DFT results

compound  case  method  remark  result
the reaction Al(CH3)2BrCl* → Al(CH3)2Br* + Cl* on Al-terminated D023-ZrAl3(110)  -  optB88-vdW//rev-vdW-DF2  the same calculation in rev-vdW-DF2 missed its lab check  activation energy from the adsorbed reactant 0.49 eV
surface reaction CH₃CH₂OH* → CH₃CH₂O* + H* over Ru(0001) at a chd coverage of 1.9 per nm²  1.59 nm² cell, chd: 1,3-cyclohexadiene  RPBE//rev-vdW-DF2  the reactant is unbound in this method, so this means little  activation energy from the adsorbed reactant 0.69 eV
dissociation SiH₃N(CH₃)₂* → SiH₂N(CH₃)₂* + H* on the mixed Ru/Si-terminated RuSi(110) surface (CsCl structure) precovered with 6.2 CO per nm²  0.97 nm² cell  rev-vdW-DF2  this method missed its lab check on clean surfaces' barriers; the surface itself rearranges; an adsorbed state may be short-lived  activation energy from the adsorbed reactant 0.60 eV
CH₃CH(CH₃)NCCH₂* → CH₃C(CH₃)NCCH₂* + H* on the Ni/Si-terminated NiSi(010) surface (lattice parameters b < a < c)  -  optB88-vdW//rev-vdW-DF2  the same calculation in rev-vdW-DF2 missed its lab check  activation energy from the adsorbed reactant 0.97 eV; ETS relative to the gas-phase reactant -1.92 eV
surface PF dissociation, PF* → F* + P*, on Mo–Si-terminated tetragonal MoSi₂(110)  -  RPBE//rev-vdW-DF2  the saddle is mainly another motion than the bond's breaking  activation energy from the adsorbed reactant 0.18 eV
the reaction SiH2N(CH3)2* → N(CH3)2* + SiH2* on Si/Ti-terminated Ti5Si3(0001)  -  optB88-vdW//rev-vdW-DF2  the same calculation in rev-vdW-DF2 missed its lab check; the program warned about an electronic state  activation energy from the adsorbed reactant 1.16 eV
AlHF* dissociation to AlF* + H* at the (111) surface of platinum  -  RPBE//rev-vdW-DF2  the saddle is mainly another motion than the bond's breaking  activation energy from the adsorbed reactant 0.05 eV
dissociation of adsorbed AlH₃(N(CH₃)₃) into adsorbed AlH₃ and adsorbed N(CH₃)₃ on Rh(111) with 9.9 F nm⁻² preadsorbed  1.01 nm² cell  rev-vdW-DF2  this method missed its lab check on clean surfaces' barriers; an adsorbed state may be short-lived; it may split as it lands  activation energy from the adsorbed reactant 2.27 eV